{"compound": "Ca3CdO4", "space_group": "Pmmm", "system": "-1% biaxial strain in the (001) plane", "method": "r2SCAN", "d_max from O to its first coordination shell [Å]": 2.395, "out-of-plane strain normal to (001) [%]": 0.688}
{"compound": "rhombohedral ScSb₃S₆", "space_group": "R3̄", "method": "PBEsol", "ε(0)": 30.4}